First-principles data

Within PET-OMat-S (machine-learned potential), rhombohedral DyLuZn<sub>17</sub> intermetallic (space group R3m, #160) is found to have a formation energy per atom of -0.2 eV/atom.
Within GGA-PBE, Li7Ag2N3 (space group R-3m) is found to have a bulk modulus K of 63 GPa.
The (010) surface of orthorhombic SnGeO<sub>4</sub> (space group P2<sub>1</sub>2<sub>1</sub>2, #18) (film thickness 10.2 Å) was studied in rigid-ion Morse (force field), where its specific surface energy equals 1.8 J m-2.
MoWO6 (space group P4mm) was studied in GGA-PBE (remark: doubtful: the gap is so narrow that the bands may be inverted), where its CBM effective mass equals 0.23 m0.
Within GGA-PBE, a neutral Zr-on-Hf antisite in HfZrN2 (space group P-6m2) (under -1.2% of biaxial strain in the (0001) plane, 36-atom cell, from the pure elements) (remark: doubtful: it includes the strain energy of another functional's geometry) is found to have an E<sub>f</sub> of 0.0 eV.
Al4P3N (space group P-43m) was studied in GGA-PBE (remark: doubtful: it includes the strain energy of another functional's geometry), where its formation energy per atom equals -0.6 eV/atom.
The (11-20) surface of rhombohedral indium gallium zinc oxide (space group R3m, #160) (film thickness 8.4 Å) was studied in PBE+D3 (remark: doubtful: it includes the strain energy of another functional's geometry), where its specific surface energy equals 1.4 J m-2.
Within SevenNet-0 (machine-learned potential), the (0001) surface of alpha-Ga2O3 (space group R-3c) (4.5 Å film) is found to have a specific surface energy of 0.9 J m-2.